Computed values

Nb4ZnSnC2 (space group P-6m2), substitutional Cu on the Zn site (CuZn), on 1 of 4 sublattice sites; r²SCAN; lattice parameter along the a axis: 3.196 Å; lattice constant c: 13.69 Å; average of the 12 shortest interatomic distances from the doping site: 3.013 Å; volume change per atom: -0.391 %
ε-FeSi-type nickel monosilicide; HSE; density of states N(E) averaged over approximately EF ± 0.4 eV: 0.246 states/eV per atom
Nb5VCoRh (space group Pmm2); LDA (remark: doubtful: it includes the strain energy of another functional's geometry); enthalpy of formation: -0.14 eV atom⁻¹
CaIrSn (space group P31m), As substituting for Sn, 1 in 9; GGA-PBEsol; density of states N(E) averaged over approximately EF ± 0.4 eV: 0.482 states/eV per atom
BaPd2Al3 (space group Cmcm), Au substituting for Pd, 1 in 8; mBEEF; density of states N(E) averaged over approximately EF ± 0.4 eV: 0.404 states/eV per atom
hafnon (hafnium silicate), substitutional Zn on the Si site (ZnSi), on 1 of 8 sublattice sites; r²SCAN; lattice parameter along the a axis: 6.595 Å; lattice constant c: 6.038 Å; average of the 4 shortest interatomic distances from the doping site: 1.821 Å; volume change per atom: 1.517 %
TaCl3Br (space group Immm), substitutional S on the Br site (SBr), on 1 of 8 sublattice sites; GGA-PBEsol; total magnetization of the cell: 1 μB; maximum local spin moment: 0.453 μB
Ta2Nb2CN3 (space group P-3m1), substitutional O on the N site (ON) (next to 6 Ta), 16.7% O doping; WC; density of states N(E) averaged over approximately EF ± 0.4 eV: 0.395 states/eV per atom
(101)-oriented Sc5Au4In surface (space group P4/mmm), t_film = 13.2 Å; rMS-RPBEl (remark: doubtful: it includes the strain energy of another functional's geometry); E_surf: 1.43 J m-2
(010)-oriented YPdGa2 surface (space group Cmcm), t_film = 5.0 Å; vdW-DF2 (remark: doubtful: it includes the strain energy of another functional's geometry); E_surf: 0.91 J m-2
HfZr2TaSe8 (space group C2/m), substitutional Cl on the Se site (ClSe) (site 4 of 4), on 1 of 16 sublattice sites; rVV10; density of states N(E) averaged over approximately EF ± 0.4 eV: 0.404 states/eV per atom
BaVS2O8 (space group R-3), neutral O monovacancy (v_O) (3-fold site), 36-site supercell; r²SCAN; total magnetization of the cell: 9 μB; maximum local spin moment: 2.429 μB